Simulation summary

At the r²SCAN level, NiSi (MnP-type), (111) twin boundary, Cl on Si site (solute swapped for a Si atom 1.1 Å from the plane of the boundary, one per 1.14 nm² of boundary area) (remark: not checked against measurements) shows a bulk-to-segregation-site energy difference for the solute, substitutional in bulk NiSi as reference (negative = exothermic segregation) of -0.43 eV.